- Mn2RhI6 (space group C2/m): r2SCAN+U+rVV10 calculated smallest valence-to-conduction band separation at the same k-point 0.31 eV, calculated energy gap including spin-orbit interaction 0.30 eV
- ZrSbSe$_{4}$ (space group C2/m): r2SCAN+rVV10 elastic stiffness constant C$_{11}$ 31.7 GPa, elastic stiffness constant C$_{12}$ 9.9 GPa, elastic stiffness constant C$_{13}$ 17.2 GPa, elastic stiffness constant C$_{22}$ 96.2 GPa, elastic stiffness constant C$_{23}$ 29.0 GPa, elastic stiffness constant C$_{33}$ 102 GPa
- Fe$_{5}$MnSc$_{2}$B$_{2}$ (space group P4/mbm): r2SCAN plasma frequency ω$_{p}$ 3.04 eV, rms electron group velocity at E$_{F}$ 3.18 ×10⁵ m/s, ρ$_{0λ}$ product 19.3 ×10⁻¹⁶ Ω m², ω$_{p}$,min 2.36 eV, maximum Drude plasma frequency 4.09 eV, resistivity × MFP along the best axis 12.0 ×10⁻¹⁶ Ω m²
- CeRb$_{2}$I$_{4}$Br$_{2}$ (space group C2/m): r2SCAN+rVV10 mean Bader effective charge Q$_{B}$ of Rb 0.86 e, mean Bader effective charge Q$_{B}$ of Ce 1.91 e, mean Bader effective charge Q$_{B}$ of I -0.59 e, mean Bader effective charge Q$_{B}$ of Br -0.63 e
- IrZrLi$_{4}$O$_{6}$ (space group C2): HSE06 calculated smallest valence-to-conduction band separation at the same k-point 1.64 eV
- GaPtBa (space group P2$_{1}$3): r2SCAN EFG tensor eigenvalue V$_{zz}$ for Ba -1.83 ×10²¹ V/m², EFG asymmetry parameter η at the Ba site 0.00, Ba quadrupolar coupling magnitude 10.4 MHz, highest Ba NQR frequency 5.22 MHz, EFG tensor eigenvalue V$_{zz}$ for Ga 12.1 ×10²¹ V/m², EFG asymmetry parameter η at the Ga site 0.00
- SnNiY (space group P$\bar{6}$2m): r2SCAN mean Bader effective charge Q$_{B}$ of Y 1.60 e, mean Bader effective charge Q$_{B}$ of Ni -1.05 e, mean Bader effective charge Q$_{B}$ of Sn -0.55 e
- EuMgRuH6 (space group F-43m): r2SCAN number of electrons in occupied 1s states per H atom 1.2, occupied H 1s band centre relative to the VBM -5.71 eV